Within DFT (r2SCAN), an In atom (bonded to 6 O; 2.60 Å from the defect) at interstitial H (charge +1; as a hydroxyl; nearest metals Zn at 2.3 Å, Zn at 2.3 Å, Zn at 2.5 Å, In at 2.6 Å and Ga at 2.9 Å) in amorphous form of InGaZnO4 (remark: such values missed their lab check, which had only other elements; a learned potential made the glass) is found to have a ¹¹⁵In quadrupole coupling C_Q (eQV_zz/h) of 236 MHz and an asymmetry η_Q of the quadrupole coupling tensor of 0.64.